{"formula": "Co substituting for Ru at the Σ5 (310)[001] symmetric tilt grain boundary in CsCl-type RuAl", "case": "1.18 solute atoms per nm²", "xc": "r²SCAN", "minimum Co-Al distance [Å]": 2.36, "minimum Co-Ru distance [Å]": 2.50, "Bader partial charge on the Co solute [e]": -0.25, "dilation normal to the GB plane relative to the clean GB [Å]": -0.02, "Co impurity moment [Bohr magnetons]": 1.86}